We ran DFT (r2SCAN) on a Ga atom (bonded to 4 O; 2.74 Å from the defect) at an O vacancy (charge +2; the missing O was bonded to 2 In and 1 Ga; nearest metals In at 1.9 Å, In at 2.5 Å, Ga at 2.7 Å, Ga at 3.4 Å and In at 3.8 Å) in amorphous InGaZnO4 of low density (4.75 g/cm³) (remark: not checked against measurements; a learned potential made the glass; without the cell's charged background, about 0.2 eV higher per unit of positive charge; with the core hole its sign may differ) and found that its Ga 1s BE shift (initial state only) vs. mean Ga BE of the defect-free film is 0.13 eV and its defect-induced initial-state shift in the Ga 1s binding energy of the same atom is 0.30 eV. We ran DFT (r2SCAN) on a Ga atom (bonded to 4 O; 2.42 Å from the defect) at an O vacancy (charge +2; the missing O was bonded to 1 In, 1 Ga and 1 Zn; nearest metals Zn at 2.1 Å, Ga at 2.4 Å, In at 2.5 Å, In at 3.0 Å and Zn at 3.0 Å) in amorphous mixed oxide of indium, gallium and zinc in the atomic proportions 4:2:3 (remark: not checked against measurements; a learned potential made the glass; without the cell's charged background, about 0.2 eV higher per unit of positive charge; with the core hole its sign may differ) and found that its Ga 1s BE shift (initial state only) vs. mean Ga BE of the defect-free film is 0.03 eV and its defect-induced initial-state shift in the Ga 1s binding energy of the same atom is 0.14 eV. We ran DFT (r2SCAN) on a Ga atom (bonded to 5 O; 3.71 Å from the defect) at interstitial H (charge -1; as H on metal; nearest metals Ga at 1.5 Å, Ga at 2.9 Å, Ga at 2.9 Å, Ga at 3.0 Å and Ga at 3.3 Å) in a-Ga₂O₃ (remark: not checked against measurements; a learned potential made the glass; usually not the lowest form at this charge; without the cell's charged background, about 0.2 eV higher per unit of positive charge; with the core hole its sign may differ) and found that its Ga 1s BE shift (initial state only) vs. mean Ga BE of the defect-free film is 0.31 eV and its defect-induced initial-state shift in the Ga 1s binding energy of the same atom is -0.11 eV. We ran DFT (r2SCAN) on a Ga atom (bonded to 4 O; 3.77 Å from the defect) at interstitial H (charge +1; as a hydroxyl; nearest metals Ga at 2.5 Å, Ga at 2.5 Å, Ga at 2.7 Å, Ga at 3.3 Å and Ga at 3.5 Å) in non-crystalline In-Ga oxide of metal composition In:Ga = 1:2 (remark: not checked against measurements; a learned potential made the glass; without the cell's charged background, about 0.2 eV higher per unit of positive charge; with the core hole its sign may differ) and found that its Ga 1s BE shift (initial state only) vs. mean Ga BE of the defect-free film is -0.10 eV and its defect-induced initial-state shift in the Ga 1s binding energy of the same atom is 0.06 eV. We ran DFT (r2SCAN) on a Ga atom (bonded to 4 O; to 5 O without the defect; 3.40 Å from the defect) at an O vacancy (charge 0; the missing O was bonded to 1 In and 2 Ga; nearest metals Ga at 1.3 Å, Ga at 1.6 Å, In at 2.2 Å, In at 3.4 Å and Ga at 3.4 Å) in amorphous mixed oxide of indium, gallium and zinc in the atomic proportions 1:4:1 (remark: not checked against measurements; a learned potential made the glass; with the core hole its sign may differ) and found that its Ga 1s BE shift (initial state only) vs. mean Ga BE of the defect-free film is -0.27 eV and its defect-induced initial-state shift in the Ga 1s binding energy of the same atom is 0.21 eV.